DFT results

monoclinic WZrO4 (space group Pc, no. 7) | PBE | mean bond length between the W site and its 7 nearest neighbours 2.092 Å